According to optB88-vdW//rev-vdW-DF2, the dissociation of adsorbed AlI2 into adsorbed AlI and I on the Al/Sc-terminated Al3Sc(111) surface (remark: this method puts whole depositions too far uphill) has a reaction energy (each species adsorbed separately) of -0.16 eV.